{"compound": "Mn3WFe2B4", "space_group": "Amm2", "method": "r²SCAN", "remark": "doubtful: it includes the strain energy of another functional's geometry", "ΔH_mix relative to Mn2FeB2 (P4/mbm) and W2FeB2 (P4/mbm) [meV per atom]": -9.704}